crystal & case & method & remark & result \\
\hline
amorphous SiO2 with 4.1 OH per nm² & reaction O-H* + Ru(dmbd)(CO)3 → O-Ru(CO)3(dmbd·H)* (Ru(dmbd)(CO)3 = tricarbonyl(2,3-dimethylbutadiene)ruthenium) at a full inhibitor layer of (dimethylamino)trimethylsilane (bound by SiMe3(NMe2) + H* → SiC3H9* + C2H7N; 2.8 per nm²), 1.45 nm² cell & r2SCAN+rVV10 & one patch of a glass that a learned potential made; the slab has a lower form & Bader charge of the reacting O atom at the transition state -1.44 e; Bader charge of the reacting H atom at the transition state 0.46 e; Bader charge of the reacting Ru atom at the transition state 1.08 e; Bader charge of the reacting C atom at the transition state -0.35 e \\
amorphous HfO$_{2}$ surface with an OH density of 6.7 nm⁻² & reaction Hf(NMe2)4 → HfC8H24N4(H)* (in which the surface's O-H bond parts, with what it took from the surface in brackets; Hf(NMe2)4 = tetrakis(dimethylamido)hafnium) at a full inhibitor layer of butylphosphonic acid (bound by BuPO3H2 + OH* → PC4H10O3* + H2O; 3.3 per nm²), 1.19 nm² of surface per supercell & r2SCAN+rVV10 & an unconfirmed saddle; one patch of a glass that a learned potential made & Bader charge of the reacting O atom at the transition state -1.28 e; Bader charge of the reacting H atom at the transition state 0.57 e; Bader charge of the reacting N atom at the transition state -1.18 e \\
amorphous Al$_{2}$O$_{3}$ surface with an OH density of 7.2 nm⁻² & reaction O-H* + SiMe3(NEt2) → O-SiMe3* + HNEt2 (SiMe3(NEt2) = (diethylamino)trimethylsilane), 1.11 nm² of surface per supercell & r2SCAN+rVV10 & one patch of a glass that a learned potential made; the slab has a lower form & Bader charge of the reacting O atom at the transition state -1.66 e; Bader charge of the reacting H atom at the transition state 0.49 e; Bader charge of the reacting Si atom at the transition state 2.96 e; Bader charge of the reacting N atom at the transition state -1.31 e \\